DFT results

According to r²SCAN+rVV10, AlEt3 adsorbed on Si0.5Ge0.5(100)-(2×1), with one Cl on each dimer atom (coverage 0.82 per nm², intact) (remark: one random arrangement of the alloy; at best metastable, as a reacted form is lower in r2SCAN+rVV10) has an energy cost of deforming the surface to its adsorbed geometry of 0.03 eV, a deformation energy of the adsorbate of 0.07 eV, a ΔE_int of the deformed adsorbate and slab of -0.70 eV and a change in nonlocal dispersion energy on adsorption of -0.40 eV.
At the r²SCAN+rVV10 level, MoF6 adsorbed on bare AlN(10-10) (coverage 1.08 per nm², intact) (remark: the program warned about an electronic state; the gap nearly closes, so it's sensitive to the cell and method; at best metastable, as a reacted form is lower in r2SCAN+rVV10) shows an energy cost of deforming the surface to its adsorbed geometry of 0.68 eV, a deformation energy of the adsorbate of 1.36 eV, a ΔE_int of the deformed adsorbate and slab of -4.89 eV and a change in nonlocal dispersion energy on adsorption of -0.28 eV.
According to r²SCAN+rVV10, acetic acid adsorbed on bare Si(111), with adatoms and rest atoms (2×2) (coverage 0.65 per nm², intact) (remark: at best metastable, as a reacted form is lower in r2SCAN+rVV10; a bond of the surface opens) has an energy cost of deforming the surface to its adsorbed geometry of 1.27 eV, a deformation energy of the adsorbate of 3.65 eV, a ΔE_int of the deformed adsorbate and slab of -6.01 eV and a change in nonlocal dispersion energy on adsorption of -0.26 eV.
According to r²SCAN+rVV10, HBr adsorption on GaAs(110) bearing Ga–OH and As–H terminations, one per top atom (0.74 intact molecules per nm²) (remark: the surface is metastable, as it has a lower form; at best metastable, as a reacted form is lower in r2SCAN+rVV10) has an energy cost of deforming the surface to its adsorbed geometry of 0.01 eV, a deformation energy of the adsorbate of 0.00 eV, a ΔE_int of the deformed adsorbate and slab of -0.29 eV, a change in nonlocal dispersion energy on adsorption of -0.11 eV, a change in zero-point energy upon adsorption of 0.04 eV and an ω_max of the adsorbate (harmonic) of 2577 1/cm.
At the r²SCAN+rVV10 level, CF2 adsorbed on bare IrO2(110) (coverage 0.83 per nm², intact) (remark: the thin slab distorts; at best metastable, as a reacted form is lower in r2SCAN+rVV10) shows an energy cost of deforming the surface to its adsorbed geometry of 0.98 eV, a deformation energy of the adsorbate of 0.11 eV, a ΔE_int of the deformed adsorbate and slab of -4.86 eV, a change in nonlocal dispersion energy on adsorption of -0.26 eV, a change in zero-point energy upon adsorption of 0.12 eV and an ω_max of the adsorbate (harmonic) of 1113 1/cm.
At the r²SCAN+rVV10 level, MoCl₅ on aminated m-HfO₂(001) with 3.8 nm⁻² of bridging NH₂ and 3.8 nm⁻² of bridging OH (0.95 intact molecules per nm²) (remark: partly dissociated, with a bond stretched by over 18%; the surface is metastable, as it has a lower form) shows an energy cost of deforming the surface to its adsorbed geometry of 2.22 eV, a deformation energy of the adsorbate of 3.37 eV, a ΔE_int of the deformed adsorbate and slab of -7.56 eV, a change in nonlocal dispersion energy on adsorption of -0.74 eV, a change in zero-point energy upon adsorption of 0.04 eV and an ω_max of the adsorbate (harmonic) of 420 1/cm.
At the r²SCAN+rVV10 level, Zr(NEtMe)4 adsorbed on Ge(100)-(2×1), with one H on each dimer atom (0.39 intact molecules per nm²) shows an energy cost of deforming the surface to its adsorbed geometry of 0.01 eV, a deformation energy of the adsorbate of 0.06 eV, a ΔE_int of the deformed adsorbate and slab of -0.81 eV and a change in nonlocal dispersion energy on adsorption of -0.61 eV.
According to r²SCAN+rVV10, CO on the α-cristobalite SiO₂(101) facet with 4.9 Si–H bonds per nm² (0.61 intact molecules per nm²) has an energy cost of deforming the surface to its adsorbed geometry of 0.00 eV, a deformation energy of the adsorbate of 0.00 eV, a ΔE_int of the deformed adsorbate and slab of -0.14 eV, a change in nonlocal dispersion energy on adsorption of -0.09 eV, a change in zero-point energy upon adsorption of 0.02 eV and an ω_max of the adsorbate (harmonic) of 2190 1/cm.
According to r²SCAN+rVV10, InMe3 adsorbed on fluorinated hexagonal La2O3(0001), with 15.0 F per nm² (0.83 intact molecules per nm²) (remark: one of several forms of this termination; the surface is metastable, as it has a lower form) has an energy cost of deforming the surface to its adsorbed geometry of 0.10 eV, a deformation energy of the adsorbate of 0.06 eV, a ΔE_int of the deformed adsorbate and slab of -1.26 eV and a change in nonlocal dispersion energy on adsorption of -0.34 eV.
At the r²SCAN+rVV10 level, GaMe3 adsorbed on hydroxylated tetragonal SrTiO3(001), SrO-ended, with 3.3 OH that bridge two Sr and 3.3 lattice OH per nm² (0.83 intact molecules per nm²) (remark: the real surface's reconstruction is left out; the surface is metastable, as it has a lower form; a bond of the surface opens) shows an energy cost of deforming the surface to its adsorbed geometry of 0.39 eV, a deformation energy of the adsorbate of 0.63 eV, a ΔE_int of the deformed adsorbate and slab of -2.90 eV and a change in nonlocal dispersion energy on adsorption of -0.49 eV.
According to r²SCAN+rVV10, PH3 adsorbed on bare Au(111) (coverage 0.86 per nm², intact) (remark: the real surface's reconstruction is left out) has an energy cost of deforming the surface to its adsorbed geometry of 0.06 eV, a deformation energy of the adsorbate of 0.08 eV, a ΔE_int of the deformed adsorbate and slab of -1.08 eV, a change in nonlocal dispersion energy on adsorption of -0.25 eV, a change in zero-point energy upon adsorption of 0.08 eV and an ω_max of the adsorbate (harmonic) of 2454 1/cm.
At the r²SCAN+rVV10 level, ZnEt2 adsorbed on graphite(0001) (0.77 intact molecules per nm²) shows an energy cost of deforming the surface to its adsorbed geometry of 0.00 eV, a deformation energy of the adsorbate of 0.01 eV, a ΔE_int of the deformed adsorbate and slab of -0.57 eV and a change in nonlocal dispersion energy on adsorption of -0.37 eV.
According to r²SCAN+rVV10, acetylacetone (enol) adsorbed on hydroxylated monoclinic ZrO2(001), with 7.5 bridging OH per nm² (0.93 intact molecules per nm²) (remark: at best metastable, as a reacted form is lower in r2SCAN+rVV10) has an energy cost of deforming the surface to its adsorbed geometry of 0.38 eV, a deformation energy of the adsorbate of 0.71 eV, a ΔE_int of the deformed adsorbate and slab of -2.22 eV and a change in nonlocal dispersion energy on adsorption of -0.38 eV.
At the r²SCAN+rVV10 level, SiH₂I₂* on bixbyite Y₂O₃(111) fluorinated with 3.1 bridging F per nm² (0.52 intact molecules per nm²) (remark: at best metastable, as a reacted form is lower in r2SCAN+rVV10) shows an energy cost of deforming the surface to its adsorbed geometry of 0.72 eV, a deformation energy of the adsorbate of 1.93 eV, a ΔE_int of the deformed adsorbate and slab of -4.23 eV, a change in nonlocal dispersion energy on adsorption of -0.40 eV, a change in zero-point energy upon adsorption of 0.05 eV and an ω_max of the adsorbate (harmonic) of 1925 1/cm.
At the r²SCAN+rVV10 level, HfCp(NMe2)3 adsorbed on GaN(0001), with OH on three in four of the top Ga atoms and H2O on the rest (0.95 intact molecules per nm²) (remark: the slab has an unscreened polarization field; the surface is metastable, as it has a lower form) shows an energy cost of deforming the surface to its adsorbed geometry of 0.11 eV, a deformation energy of the adsorbate of 0.16 eV, a ΔE_int of the deformed adsorbate and slab of -1.05 eV and a change in nonlocal dispersion energy on adsorption of -0.66 eV.
At the r²SCAN+rVV10 level, XeF₂ on hydroxylated β-Ga₂O₃(010) (5.8 terminal and 5.8 bridging OH per nm²) (0.73 intact molecules per nm²) (remark: at best metastable, as a reacted form is lower in r2SCAN+rVV10) shows an energy cost of deforming the surface to its adsorbed geometry of 0.18 eV, a deformation energy of the adsorbate of 0.06 eV, a ΔE_int of the deformed adsorbate and slab of -1.03 eV, a change in nonlocal dispersion energy on adsorption of -0.28 eV, a change in zero-point energy upon adsorption of 0.02 eV and an ω_max of the adsorbate (harmonic) of 550 1/cm.